Simulation summary

Cu in Fm3̄m, #225, randomly distributed Co_Cu substitutional defects, 2.9 per 100 host sites, ferromagnetic initial configuration | DFT-PBEsol (remark: a cell was relaxed with other moments than it ended with) | smallest nearest-neighbour separation between cobalt atoms 2.38 Å | smallest separation between any cobalt atom and its nearest copper neighbour 2.45 Å | smallest nearest-neighbour separation between copper atoms 2.46 Å